DFT results

| crystal | case | functional | remark | ⁶⁷Zn quadrupole coupling C_Q (eQV_zz/h) [MHz] |
|---|---|---|---|---|
| low-density a-InGaZnO₄ model with ρ = 5.24 g·cm⁻³ | Zn atom (bonded to 4 O at 1.88 to 2.02 Å), pristine, quenched model 1 | LAK on r2SCAN geometries | such values missed their lab check; a learned potential made the glass | -19.0 |